Simulation summary

ordered ZrS0.5Te0.25Se1.25 (space group P1) | HSE06+D3(BJ) (remark: doubtful: it includes the strain energy of another functional's geometry) | energy of mixing from Zr2SSe3 and Zr2STe3 in the Cm structure 6.797 meV/atom